DFT results

HSE06 gives Sc6ZnBi2 [P-62m] a density of states within about 0.2 eV of the Fermi level of 0.698 states/eV per atom. r2SCAN gives rhombohedral AuSn2Bi [R-3m] a density of states within about 0.2 eV of the Fermi level of 0.491 states/eV per atom and a mean Fermi velocity of 9.367 10⁵ m/s. HSE06+D3(BJ) predicts that tellurium replacing sulfur (TeS) (site 1 of 4) in trigonal Ga5Al3Se4S4 [P3m1] (site fraction 1/12) has a calculated widest gap near the Fermi level of 1.577 eV and a calculated gap between filled and empty levels of 1.577 eV. EV93 predicts that a two-dimensional structure of hexagonal manganese dibromide [P63mc] (number of layers: 3) has a largest spin moment on one atom of 4.466 μB. revTPSS gives iridium replacing indium (IrIn) in indium(III) phosphide (site fraction 1/16) (remark: doubtful: the moment doesn't fit the electron count, so bands are partly filled on this k-mesh) a net spin moment of the cell of 0.667 μB and a largest spin moment on one atom of 0.233 μB. HSE06 predicts that a neutral interstitial nitrogen atom (N(i)) in tetragonal Mg2Au4AgZn [P4/mmm] (32-atom cell, chemical potentials of the pure elements) (remark: doubtful: it includes the strain energy of another functional's geometry) has a formation energy of 2.66 eV. LDA predicts that a two-dimensional structure of Mg2MnCl6 has an electron affinity of 5.00 eV. PBEsol predicts that a neutral vacant niobium site (VNb) in cubic NbWMo2 [Fm-3m] (32-atom cell, chemical potentials of the pure elements) has a formation energy of 4.38 eV. r2SCAN gives a (10-11) film of Cr8Ru5 (about 8 Å thick, with Mo for the outermost Cr) a work function of 4.34 eV. r2SCAN predicts that tetragonal NiAl4 [I4/mmm] has a lattice constant a of 2.763 Å, a lattice constant c of 18.78 Å, a density of 3.860 g/cm³, a mean distance to the nearest neighbour of 2.595 Å and a shortest distance between two atoms of 2.483 Å. MACE-MPA-0 (machine-learned potential) predicts that Ti substituting for W in WAl12 [Im-3] (1 in 4) has a substitution energy of -0.32 eV. r2SCAN predicts that silver replacing titanium (AgTi) in CsCl-type TiCo (6.25% Ag-doped) has a density of states within about 0.4 eV of the Fermi level of 0.530 states/eV per atom, a spin polarisation near the Fermi level of 65.06 %, a net spin moment of the cell of 12.49 μB and a largest spin moment on one atom of 1.395 μB. PBEsol gives the (11-20) surface of Pt3Ni4 [R-3m] (4.0 Å film) a magnetic moment of 0.67 μB/atom. LAK gives Zr4C2N [Cmmm] a density of states within about 0.4 eV of the Fermi level of 0.303 states/eV per atom. PBEsol predicts that rhombohedral Y3RuO6 [R-3] has a calculated widest gap near the Fermi level of 1.664 eV and a calculated gap between filled and empty levels of 0.033 eV. r2SCAN predicts that Sn substituting for In (site 1 of 3) in In7Te10 [R32] (1 in 14) has a lattice constant a of 15.31 Å, a lattice constant c of 19.23 Å, a mean distance from the doped site to its 4 nearest neighbours of 2.950 Å and a change in volume per atom of 0.636 %. HSE06 predicts that tetragonal HfZr2CN2 [I4/mmm] has a calculated band gap of 0.00 eV. r2SCAN predicts that a (010)-oriented orthorhombic Nb2WTiO8 surface [Cmmm] (10.3 Å thick) has a density of states within about 0.2 eV of the Fermi level of 0.511 states/eV per atom. HSE06 predicts that a (010)-oriented monoclinic CsAsH surface [C2/m] (5.6 Å thick) has a surface energy of 0.23 J/m2. PBEsol gives neutral platinum on the bismuth site (PtBi) in hexagonal Sr6PtBi2 [P-62m] (calculated in a cell of 27 atoms) a density of states within about 0.4 eV of the Fermi level of 0.614 states/eV per atom. PBEsol gives arsenic replacing germanium (AsGe) (site 2 of 3) in trigonal IrGe4 [P3121] (site fraction 1/24) a density of states within about 0.4 eV of the Fermi level of 0.230 states/eV per atom. HSE06 predicts that copper replacing tantalum (CuTa) (site 2 of 2) in orthorhombic TaIr [Pmma] (site fraction 1/12) (remark: doubtful: this method may have relaxed the cell to another structure than the given one) has a density of states within about 0.4 eV of the Fermi level of 0.412 states/eV per atom. HSE06 gives a (11-20)-oriented hexagonal LaRhGe surface [P63/mmc] (4.2 Å thick) (remark: doubtful: it includes the strain energy of another functional's geometry) a surface energy of 1.17 J/m2. HSE12s predicts that tetragonal PdNiZn5 [P4/mmm] has a density of states within about 0.4 eV of the Fermi level of 0.288 states/eV per atom. HSE06 gives a (100) film of ZrRu2Si2 (about 8 Å thick (on the ordered crystal's own axes)) a work function of 4.85 eV. MACE-MPA-0 (machine-learned potential) gives Ru substituting for Pb in rock-salt PbSe [Fm-3m] (1 in 16) a substitution energy of 2.55 eV. PBEsol gives indium replacing magnesium (InMg) in tetragonal ordered Mg0.5Zn0.5Se [I-42d] (site fraction 1/8) a substitution energy of 2.28 eV. PBEsol gives platinum replacing gold (PtAu) (site 1 of 2) in trigonal AuIn2 [P31m] (site fraction 1/9) a lattice constant a of 7.604 Å, a lattice constant c of 3.897 Å, a mean distance from the doped site to its 9 nearest neighbours of 2.837 Å and a change in volume per atom of -1.099 %. SCAN+rVV10 gives neutral magnesium on the nickel site (MgNi) in tetragonal MgTiNi [P4/nmm] (24-atom cell, chemical potentials of the pure elements) (remark: doubtful: it includes the strain energy of another functional's geometry) a formation energy of 1.45 eV. HSE06 gives a neutral He interstitial in NaCaLuH6 [P-6] (27-atom cell) a largest shift of a host atom of 0.388 Å. BEEF-vdW gives a (110) thin film of WIr3Co2 (≈8-Å-thick layer with the outermost Co substituted by Ni, indices in the ordered crystal's lattice basis) a density of states within about 0.2 eV of the Fermi level of 1.345 states/eV per atom, a spin polarisation near the Fermi level of -16.31 % and a largest spin moment on one atom of 1.210 μB. PET-OMAD-S (machine-learned potential) predicts that monoclinic TaNb2W3Al2 [C2] has a formation energy of -0.10 eV/atom.